{"formula": "Ta substituting for Al at the (112)[1-10] symmetric tilt grain boundary in θ-CuAl2", "case": "1.21 solute atoms per nm²", "xc": "GGA-PBEsol", "remark": "not checked against measurements; may include another fault beside the boundary; a lower structure may exist", "segregation energy from the same sort of site in bulk CuAl2 (negative if bound) (most stable site) [eV]": -0.51}